According to hybrid DFT (HSE06), the (110) face of thortveitite-type zinc pyrovanadate (15.1-Å-thick slab) has an EA of 4.86 eV.
According to DFT-PBEsol, the (11-20) face of In3NPSb (space group P3m1) (6.1-Å-thick slab) has an EA of 4.55 eV.